Computed values

r2SCAN+D3(BJ) run on Li2NaTaS4 (space group P-42m, tetragonal), +4.5% (001) biaxial strain finished: lowest optical phonon at the zone centre (negative if imaginary) = 62.80 cm⁻¹, mean electronic relative permittivity = 2.560, long-wavelength refractive index (mean over directions) = 1.600, birefringence (extraordinary less ordinary index) = -0.075
PET-OMat-S (machine-learned potential) run on Ti2GeN (space group P63/mmc) finished: lowest optical phonon at the zone centre (negative if imaginary) = 101.2 cm⁻¹
AM05 run on B2 RhAl (space group Pm-3m), +2% uniaxial strain along [110] finished: lowest optical phonon at the zone centre (negative if imaginary) = 273.9 cm⁻¹
DFT-PBEsol run on InSnSb (space group P6_3mc, hexagonal), +2.4% uniaxial strain parallel to [0001] finished: lowest optical phonon at the zone centre (negative if imaginary) = 46.70 cm⁻¹
DFT-PBEsol run on Nb3W2Al (space group P4/mmm, tetragonal) finished: lowest optical phonon at the zone centre (negative if imaginary) = 98.91 cm⁻¹, resistivity from phonons at 300 K (in the basal plane) = 25.36 μΩ cm, resistivity from phonons at 300 K (along c) = 27.78 μΩ cm, electron-phonon coupling constant λ = 0.382, electrons' mean free path at 300 K = 6.280 nm
DFT-PBEsol run on MgPb2SnTe4 (space group P2/m, monoclinic) finished: lowest optical phonon at the zone centre (negative if imaginary) = 29.49 cm⁻¹
DFT-PBEsol run on Pb3GeO6 (space group R-3, rhombohedral), in the Pb3SnO6 lattice finished: lowest optical phonon at the zone centre (negative if imaginary) = 76.32 cm⁻¹
PET-MAD-S 1.6 (machine-learned potential) run on V4PdSi5 (space group P4/mmm, tetragonal) finished: lowest optical phonon at the zone centre (negative if imaginary) = -28.31 cm⁻¹
DFT-r2SCAN run on Cs2TeN2 (space group R-3m, rhombohedral) finished: lowest optical phonon at the zone centre (negative if imaginary) = 53.85 cm⁻¹
PET-OMat-S (machine-learned potential) run on In4AsP3 (space group Pm-3m), +2% uniaxial strain along [110] finished: lowest optical phonon at the zone centre (negative if imaginary) = 24.21 cm⁻¹
SevenNet-l3i5 (machine-learned potential) run on Hf2S (space group P63/mmc), +1.2% uniaxial strain along [11-20] finished: lowest optical phonon at the zone centre (negative if imaginary) = 48.39 cm⁻¹
DFT-r2SCAN run on BAl3Sb4 (space group R3m), at 1 GPa finished: lowest optical phonon at the zone centre (negative if imaginary) = 43.31 cm⁻¹